Calculated properties

LDA predicts that zirconium at the bismuth position in beta-BiCsS2 (#14) (substituted fraction x = 1/8) has a computed widest gap near the Fermi level of 0.822 eV and a computed gap between filled and empty levels of 0.000 eV. In the lab, undoped BiCsS2 (β, CsSbS2 type, P21/c) shows a band gap of 1.43 eV. optPBE-vdW gives a (100)-oriented film of MgCaSb2 (~9 Å thick ({100} of the parent tetragonal lattice), outermost Mg replaced by Cd) an electron affinity of 4.07 eV. LDA gives a neutral Ga interstitial in chalcopyrite CuGaSe2 (I-42d) (32-atom cell, from the pure elements) (remark: doubtful: it includes the strain energy of another functional's geometry) a formation energy of 2.22 eV. SG4 predicts that selenium at the tellurium position in HfCu2Rb2Te4 (#21) (substituted fraction x = 1/16) (remark: doubtful: it includes the strain energy of another functional's geometry) has a substitution energy of -0.56 eV.